{"formula": "Mo2CrPtN", "sg": "No. 123", "xc": "r2SCAN+rVV10", "N(E) within ~0.4 eV of E_F [states/eV per atom]": 0.728, "spin polarisation in the vicinity of the Fermi level [%]": -0.11, "largest atomic spin magnetic moment [μB]": 2.146}
{"formula": "CoPTe", "sg": "P21/c", "case": "(010) surface, 11.5 Å film", "xc": "OFR2", "remark": "doubtful: it includes the strain energy of another functional's geometry", "surface formation energy [J/m^2]": 1.2}
{"formula": "RuCo5Al6", "sg": "No. 65", "case": "(010) surface plane, 12.1 Å film", "xc": "HSE06 hybrid DFT", "remark": "doubtful: it includes the strain energy of another functional's geometry", "surface formation energy [J/m^2]": 2.7}
{"formula": "PtNi2Si4", "sg": "No. 166", "case": "(11-20) surface plane, 7.3 Å film", "xc": "r2SCAN meta-GGA", "remark": "doubtful", "N(E) within ~0.2 eV of E_F [states/eV per atom]": 0.389}
{"formula": "wolframite-type NiMoO4", "sg": "P2/c", "case": "Ga substituting for Ni, 1 in 4", "xc": "mTASK", "remark": "not the ground state", "total magnetic moment per cell [μB]": 5, "largest atomic spin magnetic moment [μB]": 1.669}
{"formula": "MgZn2Te3", "sg": "No. 36", "case": "neutral Zn antisite on the Mg site (Zn_Mg), 24-atom cell", "xc": "HSE06 hybrid DFT", "average displacement of first-nearest-neighbor atoms away from the defect site [Å]": -0.090, "largest displacement of a host atom [Å]": 0.119}
{"formula": "La2AgSi2", "sg": "C2/m", "case": "(010) surface, 8.9 Å film", "xc": "DFT (PBEsol)", "mean nearest-neighbour (NN) spacing [Å]": 2.687, "separation of the film's two opposite outermost atomic planes [Å]": 6.731, "shortest interatomic distance [Å]": 2.372}
{"formula": "CaMg3F8", "sg": "No. 221", "xc": "rSCAN", "electron band mass [mₑ]": 0.51}